compound & space group & system & theory & remark & result \\
\hline
clean (110) surface of InAs & - & surface In atom (bonded to 3 As, and to C of the adsorbate; 0.1 Å below the adsorbate-free surface's top heavy atom) beside the adsorbed product of the step ZnEt2 → ZnEt* + Et*, surface coverage 0.64 nm⁻² & r2SCAN ΔSCF on r2SCAN+rVV10 geometries & its lab check passed, but had no case like this; the product may have lower forms & core-level In 3d5/2 binding-energy shift (relative to the substrate's own line) -0.26 eV; initial-state part of the In 3d5/2 shift (relative to the substrate's own line) -0.50 eV; final-state (screening) part of the In 3d5/2 shift (relative to the substrate's own line) 0.24 eV \\
dissociation of adsorbed MoCl$_{4}$ into MoCl$_{3}$* and Cl* on Si-terminated Mo$_{3}$Si(110) bearing 3.7 N(CH$_{3}$)$_{2}$ per nm² & - & 1.35 nm² surface supercell & harmonic transition-state theory on RPBE//rev-vdW-DF2 & the layer rearranges into a higher form than its reference, and a lower one may exist; the search may have missed a lower arrangement of the layer; may be too fast, as any rise to the separated fragments isn't counted & log10 of the forward rate constant in s⁻¹ (200 °C) 5.3; log10 of the forward rate constant in s⁻¹ (300 °C) 6.7; log10 of the forward rate constant in s⁻¹ (400 °C) 7.6; log10 of the reaction probability per collision from the gas (300 °C, if the layer doesn't block it) -12.4 \\
rhombohedral LiNbO$_{3}$ & R3c & Pb$_{\mathrm{Li}}$ defect & r²SCAN & - & Bader charge of the Pb atom (defect charge +3) 2.18 e; Bader charge of the Pb atom (defect charge +1) 1.42 e \\
cubic Y2O3 & Ia-3 & Fe on Y's site, charge -2, spin 3/2, on the Y site with 6 O at a mean 2.28 Å, about C1 symmetry, nucleus: O with 1 Fe at 2.14 Å and 3 Y at 2.22 to 2.28 Å, 2.14 Å from the atom with the most spin & r2SCAN on HSE06 geometries & - & quadrupole coupling eQVzz/h of ¹⁷O -1.69 MHz; net spin on the atom (in its Voronoi cell) 0.024 electrons \\
cassiterite (SnO$_{2}$) & - & Cr$_{\mathrm{Sn}}$ defect, N↑ − N↓ equivalent to 2 μB at q = +2 and 1 μB at q = +1 & HSE06 & the spin is unsure & transition level above valence band (+2/+1) 0.30 eV; transition level below conduction band (+2/+1) 2.57 eV \\
reaction of the HF$_{2}$⁻ anion with SiF$_{3}$–NHCH$_{3}$ (model compound for SiCN) that cleaves the Si–N linkage in water & - & 3 additional explicit water molecules, 1 M etchant, associative mechanism & ωB97M-V/SMD//B3LYP-D4 & this method missed its lab check; no saddle was found, so a constrained structure stands in for it & electronic energy of the first transition state relative to the separated reactants (Si-F forms) -28.6 kJ/mol \\
H abstraction from CH$_{3}$OH* to give CH$_{3}$O* and H* on Ru(10-15) bearing 1.8 PhEt per nm² & - & 1.69 nm² cell, PhEt: ethylbenzene & optB88-vdW//rev-vdW-DF2 & not checked against measurements & reaction energy (each species adsorbed separately) -1.08 eV \\
wurtzite AlN & P63mc & Mo on Al's site, charge +2, spin 1/2, about Cs symmetry, nucleus: N with 1 Mo at 1.91 Å and 3 Al at 1.94 to 1.97 Å, 1.91 Å from the atom with the most spin, mean of 2 alike & DD-PBE0 on HSE06 geometries & - & isotropic ¹⁴N hyperfine coupling a -1.66 MHz; axial ¹⁴N hyperfine coupling b (A∥ = a + 2b) 2.91 MHz; quadrupole coupling eQVzz/h of ¹⁴N -0.76 MHz; net spin on the atom (in its Voronoi cell) 0.044 electrons \\
1st TS of Si-O scission in SiO$_{2}$ wet etching (etchant HF, water solvent, cluster model Si(OH)$_{2}$F-OSi(OH)$_{3}$) & - & no further explicit waters, etchant at 1 mol/L, associative path; at this point: Si-F forms and H transfer & ωB97M-V/SMD//B3LYP-D4 & - & Si-O Wiberg bond order (bond to the leaving group) 0.78; intrinsic atomic orbital charge on the central Si 2.03 e; intrinsic atomic orbital charge on the leaving O -1.01 e; Si-F Wiberg bond order (forming bond) 0.17 \\
reaction Mo(C6H6)2* → Mo(cyclo[CCHCHCHCHCH])(C6H6)* + H* on Mo(111) & - & - & harmonic transition-state theory on rev-vdW-DF2 & this method missed its lab check on barriers; an adsorbate's ring lies on the surface, and has nearly left its metal & log10 of the backward rate constant in s⁻¹ (300 °C, per site at unit coverages) -26.0 \\
amorphous 2:1:3 indium-gallium-zinc oxide & - & Ga atom (bonded to 4 O; 2.98 Å from the defect) at interstitial H (charge +1; as a hydroxyl; nearest metals Zn at 2.4 Å, In at 2.5 Å, Zn at 2.7 Å, In at 2.7 Å and Ga at 3.0 Å) & HSE06 on r2SCAN geometries & such values missed their lab check; a learned potential made the glass; includes a lasting rearrangement of the glass & quadrupole coupling C_Q of ⁷¹Ga -10.1 MHz \\
hexafluoroacetylacetone (enol) adsorbed on bare Al(111) & - & coverage 0.91 per nm², intact & rev-vdW-DF2 & - & shortest bond from adsorbate O to surface Al 1.81 Å \\
a-HfO$_{2}$ with F coverage of 6.7 nm⁻² & - & C atom (bonded to H and 2 O) of intact adsorbed HCOOH, surface coverage 0.84 nm⁻² & r2SCAN ΔSCF on r2SCAN+rVV10 geometries & not checked against measurements; one small patch, and a learned potential made the glass; the surface is metastable, as it has a lower form; at best metastable, as a reacted form is lower; a bond of the surface opens; less sure, as electrons probably drifted into a level that the hole pulls down & core-level C 1s binding-energy shift (relative to C bonded to H and 2 O in gaseous HCOOH) -0.82 eV; final-state (screening) part of the C 1s shift (relative to C bonded to H and 2 O in gaseous HCOOH) -2.46 eV \\
clean (110) surface of GaAs & - & O atom (bonded to C and Si, and to Ga of the surface; one of 2 alike) of intact adsorbed Si(OEt)4, surface coverage 0.74 nm⁻² & HSE06 ΔSCF on r2SCAN+rVV10 geometries & its lab check passed, but had no case like this & core-level O 1s binding energy (from the vacuum level of the adsorbate-free surface, calibrated to one measured line) 538.04 eV \\
antipolar o-HfO$_{2}$ (Pbca) with 6.25% Mg cation substitution compensated by 3.12% vacancies on the O sublattice & - & coherent with the (001) plane of the polar phase at -2% biaxial strain, in its own most stable orientation, one SQS supercell (Hf$_{30}$Mg$_{2}$O$_{62}$) & HSE06 on r2SCAN+rVV10 geometries & not checked against measurements & energy relative to the polar Pca21 film -46.0 meV per formula unit \\
α-Al$_{2}$O$_{3}$ & R-3c & Cu$_{\mathrm{Al}}$ defect, N↑ − N↓ equivalent to 1 μB at q = -1 and 0 μB at q = -2 & HSE06 & - & transition level above valence band (-1/-2) 5.10 eV; transition level below conduction band (-1/-2) 3.01 eV \\